Simulation summary

With HSE06 on r²SCAN geometries, we obtain for an O atom (bonded to 3 In and 1 Zn; 2.83 Å from the defect) at an O vacancy (charge +2; the missing O was bonded to 2 In and 2 Zn; nearest metals In at 2.4 Å, Zn at 2.4 Å, In at 2.4 Å, Zn at 2.5 Å and Zn at 3.2 Å) in non-crystalline InGaZnO4 formed by cooling at 270 kelvin per picosecond (remark: such values missed their lab check; a learned potential made the glass) a ¹⁷O C_Q of -2.81 MHz.